DFT results

tetragonal ordered TiTa0.5Nb0.5Al5Hg [P4mm] (middle pair) was studied in r2SCAN, where its shortest Hg–Hg distance equals 5.175 Å.